First-principles data

When Al2AgZr (P4/mmm) is calculated with r²SCAN, the resistivity from phonons at 300 K (in the basal plane) is 15.85 μΩ cm, the resistivity from phonons at 300 K (along c) is 10.16 μΩ cm, the electron-phonon coupling constant λ is 0.247 and the electrons' mean free path at 300 K is 12.62 nm.
When Ag2KCsTe2 (P-3m1) (using the CsKNa2Te2 cell parameters) is calculated with GGA-PBEsol, the mean distance to the nearest neighbour is 3.197 Å and the mean distance from the Ag site to its 7 nearest neighbours is 3.182 Å.
We ran PET-OMAD-S (machine-learned potential) on HfTi3S8 (R-3m) (remark: doubtful: the cell and its end members may not have kept one structure) and found that its energy of mixing from TiS2 and HfS2 in the Fd-3m structure is 10.39 meV/atom.
We ran GGA-PBEsol on InZn2LaMg (I-4m2) and found that its lowest optical phonon at the zone centre (negative if imaginary) is 88.71 cm⁻¹, its resistivity from phonons at 300 K (in the basal plane) is 25.99 μΩ cm, its resistivity from phonons at 300 K (along c) is 25.49 μΩ cm, its electron-phonon coupling constant λ is 0.397 and its electrons' mean free path at 300 K is 6.727 nm.
When CsInTe2 (I-4m2) is calculated with MACE-MPA-0 (machine-learned potential), the formation energy is -0.72 eV per atom.
We ran GGA-PBEsol on Mo2TiZrN2 (Pm) and found that its volume is 12.6 Å³ per atom.
When ordered GaP0.75As0.25 (R-3m) is calculated with HSE12s, the density of states within about 0.2 eV of the Fermi level is 0.346 states/eV per atom.
When CdGaAsSe (R3m) is calculated with AM05 (remark: doubtful: it includes the strain energy of another functional's geometry), the formation energy is -0.42 eV per atom.
When AlCu (P4/mmm) is calculated with BEEF-vdW, the lowest optical phonon at the zone centre (negative if imaginary) is 222.4 cm⁻¹.
When NbRb4O4 (C2/m) is calculated with HSE06, the volume is 24.0 Å³ per atom.
We ran r²SCAN on NiF3 (R-3c) (on the lattice of PdF3) and found that its net magnetic moment is 0.25 μB per atom.
We ran r²SCAN on TaCu2In (Fm-3m) and found that its volume is 15.3 Å³ per atom.
We ran optPBE-vdW on SrSbPO6 (P312) and found that its computed smallest direct gap is 3.365 eV.
When LiNa3Cs2F6 (C2) is calculated with r²SCAN (remark: without LO-TO splitting), the highest zone-center phonon frequency is 414 cm⁻¹.
When AlP (P42/mnm) is calculated with GGA-PBEsol, the lowest optical phonon at the zone centre (negative if imaginary) is 42.60 cm⁻¹.
When ZrSi2O6 (P-31m) is calculated with GGA-PBEsol, the static dielectric constant is 19.4.